Computed values

H-passivated Ge(100)-2×1 surface with H–Ge–Ge–H dimers, ordered monolayer of the alkene C13H24 (Ge-H* + R-CH=CH2 → Ge-CH2CH2R*, R = undec-10-enyl), 3.13 molecules per nm², 1 per cell by BEEF-vdW on rev-vdW-DF2 geometries (remark: not checked against measurements) -> monolayer formation energy per molecule from the uncoated substrate and the vapor (negative values favorable) -1.75 eV
bare Au(111), ordered monolayer of the alkyne C6H10 (R-C≡CH → RCC* + ½ H2, R = butyl), 3.92 molecules per nm², 2 per cell by BEEF-vdW on rev-vdW-DF2 geometries (remark: not checked against measurements; without the herringbone reconstruction) -> monolayer formation energy per molecule from the uncoated substrate and the vapor (negative values favorable) 0.43 eV, bare-substrate work function 5.39 eV
bare hexagonal La2O3(0001), ordered monolayer of the thiol C6H6S (R-SH → RS* + H*, R = phenyl, H* on a surface anion), 3.74 molecules per nm², 2 per cell by rev-vdW-DF2 (remark: not checked against measurements; includes a rearrangement of the surface) -> monolayer formation energy per molecule from the uncoated substrate and the vapor (negative values favorable) -1.74 eV, grafting energy per unit area from the vapour onto the ungrafted surface (negative = favourable) -6.5 eV/nm²
clean tantalum (110) surface, ordered monolayer of the thiol C11H24OS (R-SH → RS* + ½ H2, R = 11-hydroxyundecyl), 5.21 molecules per nm², 2 per cell by rev-vdW-DF2 (remark: not checked against measurements) -> monolayer formation energy per molecule from the uncoated substrate and the vapor (negative values favorable) -3.59 eV, grafting energy per unit area from the vapour onto the ungrafted surface (negative = favourable) -18.7 eV/nm², bare-substrate work function 5.06 eV
bare Pt(111), ordered monolayer of the phosphonic acid C11H23O3P (R-PO(OH)2 → RPO3H* + ½ H2, R = undec-10-enyl), 3.75 molecules per nm², 1 per cell by BEEF-vdW on rev-vdW-DF2 geometries (remark: not checked against measurements) -> monolayer formation energy per molecule from the uncoated substrate and the vapor (negative values favorable) -0.93 eV, bare-substrate work function 5.92 eV
clean rhodium (111) surface, ordered monolayer of the alkyne C10H18 (R-C≡CH → RCC* + ½ H2, R = octyl), 4.6 molecules per nm², 2 per cell by rev-vdW-DF2 (remark: not checked against measurements) -> monolayer formation energy per molecule from the uncoated substrate and the vapor (negative values favorable) -2.62 eV, grafting energy per unit area from the vapour onto the ungrafted surface (negative = favourable) -12.0 eV/nm², bare-substrate work function 5.46 eV
clean (110) facet of RuAl, ordered monolayer of the phosphonic acid C18H39O3P (R-PO(OH)2 → RPO3H* + ½ H2, R = octadecyl), 3.19 molecules per nm², 2 per cell by rev-vdW-DF2 (remark: not checked against measurements; r2SCAN+rVV10's magnetism here may be an artefact) -> monolayer formation energy per molecule from the uncoated substrate and the vapor (negative values favorable) -3.42 eV, grafting energy per unit area from the vapour onto the ungrafted surface (negative = favourable) -10.9 eV/nm², bare-substrate work function 4.95 eV
bare Co(0001), ordered monolayer of the phosphonic acid C12H24F3O3P (R-PO(OH)2 → RPO3H* + ½ H2, R = 12,12,12-trifluorododecyl), 4.76 molecules per nm², 1 per cell by rev-vdW-DF2 (remark: not checked against measurements) -> monolayer formation energy per molecule from the uncoated substrate and the vapor (negative values favorable) -2.56 eV, grafting energy per unit area from the vapour onto the ungrafted surface (negative = favourable) -12.2 eV/nm², bare-substrate work function 5.22 eV
uncoated rutile-phase SnO2(110), ordered monolayer of the thiol C11H24S (R-SH → RS* + H*, R = undecyl, H* on a surface anion), 2.33 molecules per nm², 1 per cell by BEEF-vdW on rev-vdW-DF2 geometries (remark: not checked against measurements; sensitive to the slab's thickness) -> monolayer formation energy per molecule from the uncoated substrate and the vapor (negative values favorable) -2.25 eV
bare β-Mo2N(001), ordered monolayer of the phosphonic acid C6H7O3P (R-PO(OH)2 → RPO3H* + ½ H2, R = phenyl), 3.69 molecules per nm², 2 per cell by rev-vdW-DF2 (remark: not checked against measurements; r2SCAN+rVV10's magnetism here may be an artefact; the uncoated surface has a lower, rebuilt form; protons moved, so the layer isn't quite the equation's product) -> monolayer formation energy per molecule from the uncoated substrate and the vapor (negative values favorable) -3.58 eV, grafting energy per unit area from the vapour onto the ungrafted surface (negative = favourable) -13.2 eV/nm²
clean silver (111) surface, ordered monolayer of the phosphonic acid C7H9O3P (R-PO(OH)2 → RPO3H* + ½ H2, R = benzyl), 3.47 molecules per nm², 1 per cell by rev-vdW-DF2 (remark: not checked against measurements) -> monolayer formation energy per molecule from the uncoated substrate and the vapor (negative values favorable) -1.48 eV, grafting energy per unit area from the vapour onto the ungrafted surface (negative = favourable) -5.1 eV/nm², bare-substrate work function 4.81 eV
bare m-HfO2(001) surface, ordered monolayer of the carboxylic acid C13H10O2 (R-COOH → RCOO* + H*, R = biphenyl-4-yl, H* on a surface anion), 3.79 molecules per nm², 2 per cell by r²SCAN+rVV10 on rev-vdW-DF2 geometries (remark: not checked against measurements; the surface may rebuild to a lower form; includes a rearrangement of the surface) -> monolayer formation energy per molecule from the uncoated substrate and the vapor (negative values favorable) -3.38 eV
bare wurtzite ZnO(10-10), ordered monolayer of the carboxylic acid C12H25NO2 (R-COOH → RCOO* + H*, R = 11-aminoundecyl, H* on a surface anion), 4.47 molecules per nm², 3 per cell by BEEF-vdW on rev-vdW-DF2 geometries (remark: not checked against measurements) -> monolayer formation energy per molecule from the uncoated substrate and the vapor (negative values favorable) -2.60 eV
4H-SiC(0001), with one OH on each top Si atom, ordered monolayer of the silanetriol C7H10O3Si (O-H* + R-Si(OH)3 → O-Si(OH)2R* + H2O, R = benzyl), 3.49 molecules per nm², 2 per cell by r²SCAN+rVV10 on rev-vdW-DF2 geometries (remark: not checked against measurements; on the hexagonally stacked one of this polytype's two terraces; the silanes aren't cross-linked) -> monolayer formation energy per molecule from the uncoated substrate and the vapor (negative values favorable) -0.82 eV
bare Ir(111), ordered monolayer of the carboxylic acid C11H5F17O2 (R-COOH → RCOO* + ½ H2, R = 1H,1H,2H,2H-perfluorodecyl), 2.62 molecules per nm², 1 per cell by BEEF-vdW on rev-vdW-DF2 geometries (remark: not checked against measurements; a thicker slab probably binds a little more strongly) -> monolayer formation energy per molecule from the uncoated substrate and the vapor (negative values favorable) -1.29 eV
theta-TaN(0001) terminated by Ta, ordered monolayer of the phosphonic acid C6H7O3P (R-PO(OH)2 → RPO3H* + ½ H2, R = phenyl), 4.48 molecules per nm², 2 per cell by optB88-vdW on rev-vdW-DF2 geometries (remark: not checked against measurements; the uncoated surface has a lower, rebuilt form; a packing with broken molecules is lower, so the layer may not last) -> monolayer formation energy per molecule from the uncoated substrate and the vapor (negative values favorable) -3.80 eV